Calculated properties

[PBEsol] La2Pt8P [Amm2], +2.4% uniaxial strain along [100]: density of states within about 0.4 eV of the Fermi level = 0.465 states/eV per atom, energy relative to the unstrained cell = 6.787 meV/atom, uniaxial stress, positive in tension = 4.980 GPa
[r2SCAN] Ta3V4 [I4/mmm]: volume = 15.4 Å³ per atom